Simulation summary

| Crystal | Symmetry | Case | Method | Remark | Result |
|---|---|---|---|---|---|
| MgAg3 | P63/mmc | (0001) surface, 4.7 Å film | BEEF-vdW | - | density of states within about 0.2 eV of the Fermi level 0.371 states/eV per atom |
| Al8Si (1 0 1) | I4/mmm, #139 | film 14.4 angstroms in thickness | DFT-PBEsol | doubtful | density of states within about 0.2 eV of the Fermi level 0.465 states/eV per atom |
| SrMgZnGe2 | I-4m2 | (100) surface, 10.9 Å film | SG4 | - | density of states within about 0.2 eV of the Fermi level 0.418 states/eV per atom |
| CrAu8Ag2 | P-1 | (001) surface, 15.1 Å film | DFT-r2SCAN | not the ground state | density of states within about 0.2 eV of the Fermi level 0.304 states/eV per atom; spin polarisation near the Fermi level 14.02 %; largest spin moment on one atom 3.913 μB |
| Ti2RhSi2 | C2/m | (100) surface, 8.6 Å film | vdW-DF2 | - | density of states within about 0.2 eV of the Fermi level 0.934 states/eV per atom |
| Ti2InS | R3m, #160 | - | BEEF-vdW | - | density of states within about 0.2 eV of the Fermi level 0.804 states/eV per atom; mean Fermi velocity 2.527 10⁵ m/s |
| NbFe2In | Fm-3m | (110) surface, 4.3 Å film | DFT-PBEsol | - | density of states within about 0.2 eV of the Fermi level 1.204 states/eV per atom; spin polarisation near the Fermi level -39.42 %; largest spin moment on one atom 1.166 μB |
| NiCd3 (1 1 1) | Pm-3m, #221 | film 9.5 angstroms in thickness | DFT-PBEsol | doubtful | density of states within about 0.2 eV of the Fermi level 0.591 states/eV per atom |
| RhAl8 | I4/mmm | (001) surface, 7.9 Å film | r2SCAN+SOC | doubtful | density of states within about 0.2 eV of the Fermi level 0.349 states/eV per atom |
| PdTe | R3m | (11-20) surface, 22.1 Å film | DFT-HSE06 | - | density of states within about 0.2 eV of the Fermi level 0.293 states/eV per atom |
| W5RuPt4 | P4/mmm, #123 | - | DFT-r2SCAN | - | density of states within about 0.2 eV of the Fermi level 0.587 states/eV per atom |
| Co4Ni5 | I4/mmm | (100) surface, 14.7 Å film | r2SCAN+rVV10 | - | density of states within about 0.2 eV of the Fermi level 0.942 states/eV per atom; spin polarisation near the Fermi level -71.33 %; largest spin moment on one atom 2.119 μB |
| Sn4BiTe5 | I4/m | (110) surface, 14.1 Å film | r2SCAN+SOC | doubtful | density of states within about 0.2 eV of the Fermi level 0.258 states/eV per atom |
| CaMg3 | P63/mmc, #194 | - | DFT-r2SCAN | - | density of states within about 0.2 eV of the Fermi level 0.563 states/eV per atom |
| Hf2TaRu | P4/mmm | (110) surface, 6.8 Å film | DFT-PBEsol | - | density of states within about 0.2 eV of the Fermi level 0.973 states/eV per atom |
| Au3Ge2 | P-1, #2 | - | DFT-r2SCAN | - | density of states within about 0.2 eV of the Fermi level 0.326 states/eV per atom |
| VPt3 | - | film, in (001) orientation,, ~9 Å thick ({0001} of the parent hexagonal lattice), outermost Pt replaced by Ni | DFT-PBEsol | - | density of states within about 0.2 eV of the Fermi level 0.893 states/eV per atom; spin polarisation near the Fermi level 34.15 %; largest spin moment on one atom 0.746 μB |
| Ti4MnRh3 | P4/mmm | - | mBEEF | - | density of states within about 0.2 eV of the Fermi level 0.856 states/eV per atom |
| Sr2Sc2Bi2S | I4/mmm | (100) surface, 12.2 Å film | DFT-r2SCAN | - | density of states within about 0.2 eV of the Fermi level 0.817 states/eV per atom |
| Rh4InSn6 (0 0 1) | I-42m, #121 | film 14.5 angstroms in thickness | MS1 | doubtful | density of states within about 0.2 eV of the Fermi level 0.363 states/eV per atom |
| Sc2Cu2In (1 0 0) | P4/mbm, #127 | film 14.3 angstroms in thickness | WC | - | density of states within about 0.2 eV of the Fermi level 0.877 states/eV per atom |
| ScRh2Si (1 0 0) | I4/mmm, #139 | film 4.1 angstroms in thickness | DFT-PBEsol | - | density of states within about 0.2 eV of the Fermi level 0.561 states/eV per atom |
| Nb4ZnSi (1 0 1) | P4/mcc, #124 | film 3.9 angstroms in thickness | r2SCAN+SOC | - | density of states within about 0.2 eV of the Fermi level 0.677 states/eV per atom |
| Au8Ga2Sb (1 1 0) | C2/m, #12 | film 11.2 angstroms in thickness | HISS | doubtful | density of states within about 0.2 eV of the Fermi level 0.235 states/eV per atom |